Computed values

Bi1 Pr1 S4 Tl2 [No. 10] by r²SCAN+rVV10 -> nearest neighbours (Bi–S) 2.84 Å, nearest neighbours (Pr–S) 2.86 Å, nearest neighbours (Tl–S) 3.20 Å
Bi2 Cu1 Ir1 O6 [No. 14] by DFT-r2SCAN -> nearest neighbours (Cu–O) 1.97 Å, nearest neighbours (Ir–O) 1.97 Å, nearest neighbours (Bi–O) 2.30 Å
Ni2ScTaO6 [R3] by r²SCAN+U -> nearest neighbours (Ta–O) 1.93 Å, nearest neighbours (Ni–O) 2.03 Å, nearest neighbours (Sc–O) 2.03 Å
tetragonal SrCrO3 [P4/mmm] by r²SCAN+U -> nearest neighbours (Cr–O) 1.86 Å, nearest neighbours (Sr–O) 2.68 Å